Calculated properties

ordered PdNi2Zn0.5Cd2.5 (I4/mmm, tetragonal), at 6 gigapascals; rev-vdW-DF2; volume 14.5 Å³ per atom
In3RhGa2 (Immm, orthorhombic); HSEsol; volume 19.4 Å³ per atom